Computed values

We ran r2SCAN on HSE06 geometries on a N-for-As substitution adjacent to antisite Ga on the As sublattice in cubic gallium monoarsenide (charge +1, spin 1/2, about C1 symmetry, nucleus: As with 4 Ga at 2.44 to 2.47 Å, 4.16 Å from the atom with the most spin) and found that its ⁷⁵As NQCC is 12.4 MHz and its net spin within the atom's Voronoi cell is 0.044 electrons.